Simulation summary

compound & theory & remark & formation energy (against CH4(g) and H2(g)) [eV] \\
\hline
CCC adsorbate on the Al/Rh-terminated RhAl(110) facet & RPBE//rev-vdW-DF2 & the same calculation in rev-vdW-DF2 missed its lab check & 7.49 \\